Simulation summary

Task: estimate the r2SCAN+rVV10 result for a neutral vacancy on the Ge sublattice in orthorhombic MnCu$_{2}$GeSe$_{4}$ (32-atom cell).
Answer: net spin magnetic moment per cell 16 μ_B and largest single-site spin moment (m$_{max}$) 4.244 μ_B

Q: What does DFT-LDA give for Sn substituting for Ga in MgGaAlO4 (C2/m) (1 in 6) (remark: doubtful)?
A: The net spin magnetic moment per cell is 0.005 μ_B and the largest single-site spin moment (m$_{max}$) is 0.001 μ_B.

Task: estimate the r2SCAN+rVV10 result for a vanadium dopant on a Mo site (site 2 of 3) in Mo$_{3}$WS$_{2}$Se$_{6}$ (Pm) (1 in 6) (remark: doubtful: the moment doesn't fit the electron count, so bands are partly filled on this k-mesh).
Answer: net spin magnetic moment per cell 0.784 μ_B and largest single-site spin moment (m$_{max}$) 0.506 μ_B

Task: estimate the r2SCAN meta-GGA result for a Fe dopant on a Si site in chalcopyrite MgSiAs$_{2}$ (1 in 8).
Answer: net spin magnetic moment per cell 4 μ_B and largest single-site spin moment (m$_{max}$) 3.345 μ_B